DFT results

[BEEF-vdW] ytterbium rhodium antimonide (Yb4Rh7Sb6) in Im-3m, Pb_Sb, 1 in 24: substitutional energy = 1.03 eV
[rVV10] Zr3Se2Te4 in P-3m1, Ta substituting for Zr (next to 6 Te), 1 in 12: substitutional energy = 1.79 eV
[MACE-MPA-0 (machine-learned potential)] tantalum boride (Ta3B4) in Immm, Cu_Ta (7-fold site), 1 in 15: substitutional energy = 2.65 eV
[r2SCAN meta-GGA] manganese gallium germanide (Mn6GaGe) in P-6m2, Ni_Mn (site 2 of 2), 1 in 18 (remark: doubtful: the cells may be in different spin or electronic states, so their differences needn't come from the stated change): substitutional energy = 0.62 eV
[r2SCAN meta-GGA] copper bismuth sulfide (Cu3BiS4) in Pmn21, Mo_Bi, 1 in 4: substitutional energy = -1.11 eV
[r2SCAN+D3(BJ)-ATM] SnSi7C8 in C2, N_C (site 1 of 4), 1 in 24 (remark: doubtful: the cell isn't fully relaxed): substitutional energy = -0.18 eV
[OFR2] Ba2As in Pnma, Ge substituting for As, 1 in 8 (remark: doubtful: it includes the strain energy of another functional's geometry): substitutional energy = 1.11 eV
[PBEsol+D3] Sr3NBi in Pm-3m, As substituting for N, 1 in 7 (remark: doubtful: it includes the strain energy of another functional's geometry): substitutional energy = 1.32 eV
[optB86b-vdW] Sn3GeSe4 in Pm, Te substituting for Se (site 1 of 4), 1 in 16 (remark: doubtful: it includes the strain energy of another functional's geometry): substitutional energy = 0.38 eV
[HSE06 hybrid DFT] ZrGa2-type TiAl2, In_Ti, 1 in 12: substitutional energy = 2.83 eV
[HSE06+D3(BJ)] TiPt2S5Se in P3m1, Sb substituting for Se, 1 in 4: substitutional energy = 1.85 eV
[DFT (PBEsol)] Ti5Ge3N in P63/mcm, S_N, 1 in 4: substitutional energy = 1.08 eV